Computed values

monoclinic CaMgN₃P in #8, 2 + 2 superlattice
functional: HSE06
median energy of the optical transitions: 9.833 eV

Sc2SiSe in Cmcm
functional: SevenNet-l3i5 (machine-learned potential)
formation energy: -1.23 eV per atom

cubic CCa₃Mg in #221
functional: optB88-vdW
density of states within about 0.4 eV of the Fermi level: 0.998 states/eV per atom

Mn2FeIr2CoAlGa in P-4m2, 2 + 2 superlattice
functional: HISS
remark: doubtful: the cell's symmetry or starting geometry may have kept it from a lower structure
density of states within about 0.4 eV of the Fermi level: 0.298 states/eV per atom
spin polarisation near the Fermi level: -15.69 %